{"formula": "tetragonal MoIr2Al", "sg": "P4/mmm", "xc": "r2SCAN+SOC", "DOS within ~0.2 eV of EF [states/eV per atom]": 0.255, "⟨vF⟩ [10⁵ m/s]": 7.466}
{"formula": "(0 1 0) orthorhombic La2InGe surface", "sg": "Amm2", "case": "d_slab = 4.6 Å", "xc": "r2SCAN+D3(BJ)-ATM", "remark": "doubtful", "DOS within ~0.2 eV of EF [states/eV per atom]": 1.025}
{"formula": "(1 0 0) monoclinic IrCo7Ni2 surface", "sg": "C2/m", "case": "d_slab = 12.5 Å", "xc": "HSE06", "DOS within ~0.2 eV of EF [states/eV per atom]": 0.302, "spin polarization ratio near the Fermi energy [%]": -8.51, "maximum atom-resolved spin moment [μ_B]": 2.188}
{"formula": "(0 0 1) monoclinic Cu2ZrTe3 surface", "sg": "C2/m", "case": "d_slab = 7.1 Å", "xc": "r2SCAN", "DOS within ~0.2 eV of EF [states/eV per atom]": 0.095}
{"formula": "(1 1 0) monoclinic V9Mo2 surface", "sg": "C2/m", "case": "d_slab = 7.9 Å", "xc": "r2SCAN", "DOS within ~0.2 eV of EF [states/eV per atom]": 1.224}
{"formula": "(0 0 1) tetragonal Sc2Ge surface", "sg": "P4/nmm", "case": "d_slab = 14.8 Å", "xc": "HSE03", "DOS within ~0.2 eV of EF [states/eV per atom]": 0.342}
{"formula": "(0 1 0) monoclinic Ti4CoAl3 surface", "sg": "Cm", "case": "d_slab = 4.5 Å", "xc": "PBEsol", "DOS within ~0.2 eV of EF [states/eV per atom]": 1.074, "spin polarization ratio near the Fermi energy [%]": -1.97, "maximum atom-resolved spin moment [μ_B]": 0.636}
{"formula": "Ba3Ag5", "case": "(110) slab, roughly 9 angstroms thick", "xc": "HSE06", "DOS within ~0.2 eV of EF [states/eV per atom]": 0.500}